Computed values

HISS predicts that an O vacancy near the interface of HfO2/SiO2 on Si(001) (3.5 Å into the amorphous HfO2 from interface 2, the first interface of SiO2 with HfO2, at a site bonded to 3 Hf, Fermi level at the VBM of Si, against O2 molecules) (remark: one site in one model; not checked against measurements) has a defect formation energy in charge state 0 of 6.88 eV. ωB97M-V//ωB97X-D3(BJ) predicts that the gas-phase dissociation SnHEt2⁻ → SnHEt⁻ + C2H5 (remark: not checked against measurements) has an E_diss at 0 K of 2.24 eV.